First-principles data

[PBEsol ΔSCF on r²SCAN+rVV10 geometries] (-111)-oriented monoclinic HfO2 after surface hydroxylation (2.3 × 10¹⁴ terminal and 2.3 × 10¹⁴ bridging OH groups/cm²), N atom (bonded to H and 2 C, and to Hf of the surface; donating an H bond to O) of intact adsorbed HNMe2, coverage = 0.76/nm2 (remark: not checked against measurements): core-level N 1s binding-energy shift (relative to N bonded to H and 2 C in gaseous HNMe2) = -0.35 eV
[HSE06 hybrid DFT] O vacancy with added 2 H near the interface of orthorhombic Hf0.5Zr0.5O2(100) on amorphous SiO2, within orthorhombic-phase Hf0.5Zr0.5O2 at a distance of 0.3 Å from interface 1 (remark: one site in one model; this method missed its lab check): isotropic HFCC (91Zr) of the atom with the largest spin population, charge state +1 = 107.3 MHz
[binary-encounter-Bethe (BEB) theory on Hartree-Fock orbitals with an ωB97M-V threshold] gaseous MgCl(OMe), name: chloro(methoxo)magnesium (remark: not checked against measurements): total electron-impact ionization cross section at 70 eV = 10.5 Å², total electron-impact ionization cross section at 100 eV = 10.1 Å², total electron-impact ionization cross section at 200 eV = 7.93 Å², total electron-impact ionization cross section at 500 eV = 4.61 Å², total electron-impact ionization cross section at 1000 eV = 2.78 Å²
[ωB97M(2) with measured sublimation enthalpies and rev-vdW-DF2's formation energy of the solid] reaction Pt(CH3)3Cp(g) + 2 SiH3Cl(g) → PtSi(s) + CpH(g) + SiCl2(g) + 3/2 C2H4(g) + 4 H2(g) (remark: the same calculation in ωB97M-V missed its lab check): ΔH(298 K) of reaction = 0.03 eV
[HSE06 ΔSCF on r²SCAN+rVV10 geometries] a-InGaZnO4 with OH coverage of 6.9 nm⁻², B atom (bonded to 3 Cl, and to O of the surface) of intact adsorbed BCl3, coverage = 0.86/nm2 (remark: not checked against measurements; one small patch, and a learned potential made the glass; the surface is metastable, as it has a lower form; a bond of the surface opens): B 1s core-level shift with respect to B bound to 3 Cl atoms in gaseous BCl3 = -2.47 eV
[transition-state theory on r²SCAN+rVV10] (0001) surface of β-Si3N4 bearing 6.0 chlorine atoms and 6.0 NH groups per square nanometer, reaction Cl* + SiMe3(NMe2) → NMe2* + SiMe3Cl (SiMe3(NMe2) = (dimethylamino)trimethylsilane), 1.50 nm² surface unit cell, gas-phase pressure of 10 Pa (remark: this method missed its lab check on sticking probabilities; the saddle covers only part of the step): log₁₀ of the net reaction rate per surface site (s⁻¹) at 150 °C, side reactions ignored = -44.6, log₁₀ of the net reaction rate per surface site (s⁻¹) at 250 °C, side reactions ignored = -36.9, log₁₀ of the net reaction rate per surface site (s⁻¹) at 350 °C, side reactions ignored = -31.7, log₁₀ of the net reaction rate per surface site (s⁻¹) at 450 °C, side reactions ignored = -27.9
[r²SCAN + defect scattering theory] Ni5Al3 (Cmmm), native Ni interstitial, with b the longer of the a and b axes (remark: not checked against measurements; a host atom left its site as it relaxed): direction-averaged residual resistivity per atomic percent in the dilute limit = 24.3 μΩ cm per at.%, dilute-limit defect resistivity per at.% for current along a = 19.5 μΩ cm per at.%, dilute-limit defect resistivity per at.% for current along b = 36.4 μΩ cm per at.%, c-axis residual resistivity per atomic percent in the dilute limit = 17.0 μΩ cm per at.%
[PBE0-D3(BJ) on r²SCAN+rVV10 geometries] SiO2 glass, reaction Si-O + H2S → Si-SH + H-O of one molecule with one Si-O bond, local geometry of one site selected for a low transition state: Si–O 1.64 Å, Si–O–Si 128°, 4 O nearest neighbours at the attacked Si, 2 Si at the leaving O (remark: a learned potential made the glass): calculated band gap Eg at Γ of the pristine host (no molecule present) = 8.24 eV, calculated Γ–Γ gap of the periodic cell at the reactant-complex geometry = 6.03 eV, calculated electronic gap of the cell at k = 0 in the transition state (TS) = 6.55 eV, calculated HOMO–LUMO gap of the product cell at Γ = 6.45 eV